First-principles data

## zinc-blende GaAs (F-43m), Zn on Ga's site next to a vacancy of As, charge -1, spin 1/2, about Cs symmetry, nucleus: As with 4 Ga at 2.44 to 2.52 Å, 5.96 Å from the atom with the most spin, mean of 2 alike
HSE06 hybrid DFT results
remark: this charge is never the stable one
⁷⁵As nuclear quadrupole coupling constant: 25.6 MHz
η: 0.60
net spin within the atom's Voronoi cell: 0.026 electrons
local s-channel spin population (PAW-sphere projection): 0.005 electrons
spin-up minus spin-down p occupation in the atom's PAW sphere: 0.011 electrons